trigonal TeAsCl [P3m1] by TASK → calculated smallest direct gap 1.876 eV
trigonal MnBi2O6 [P-31m] by N12 (remark: not the ground state) → net moment 0.30 μB/atom
stannite-type Cu2CdSnTe4 by PBEsol+D3 (remark: doubtful: it includes the strain energy of another functional's geometry) → energy of formation -0.12 eV/atom
tetragonal Ca2Cu2ZnO2S2 [I4/mmm], +1.5% (100) biaxial strain by PBEsol → calculated band gap 0.58 eV
tetragonal MgHfPtZn [P42/mmc] by r2SCAN+SOC (remark: doubtful: it includes the strain energy of another functional's geometry) → energy relative to the F-43m order 38.03 meV/atom
Y6IrO12 [R-3] by HSE06 → largest spin moment on one atom 1.755 μB
tetragonal MgCu2SiSe4 [I-42m] by PET-OMAD-S (machine-learned potential) (remark: without LO-TO splitting) → top optical phonon 407 cm-1
rhombohedral Al6MoO12 [R-3] by MS-B86bl (remark: doubtful: it includes the strain energy of another functional's geometry) → energy of formation -2.54 eV/atom
tetragonal CS2 [P42/mnm], 2 GPa by DD-PBE0 → calculated band gap 4.22 eV
Ca2InBi5 [I4/mmm] by PBEsol (remark: without LO-TO splitting) → top optical phonon 148 cm-1
rhombohedral Pb3Cd2S3Te2 [R3m] by PBEsol → mean electron mass 0.20 m_e
tetragonal SeO2 [P42/mbc] by rev-vdW-DF2 → median energy of the optical transitions 6.203 eV
rhombohedral Sb3Al5PAs7 [R3m] by PBEsol → volume 25.7 Å³/atom
V2RuIrRh8 [C2/m], +2.4% shear strain between [100] and [010] by r2SCAN → density of states within about 0.4 eV of the Fermi level 0.887 states/eV per atom, energy relative to the unstrained cell 5.161 meV/atom, shear stress 5.172 GPa
SrLi6Zn4 [P-6m2], on the lattice of SrMg6Zn4 by MACE-MPA-0 (machine-learned potential) → shear modulus (Hill average) 9.41 GPa, Young's modulus (Hill average) 23.24 GPa, elastic constant C11 25.95 GPa, elastic constant C12 9.41 GPa, elastic constant C13 8.78 GPa, elastic constant C33 25.81 GPa
TaMoRuCo4Rh [Amm2], +3% uniaxial strain along [100] by BLYP → density of states within about 0.2 eV of the Fermi level 0.854 states/eV per atom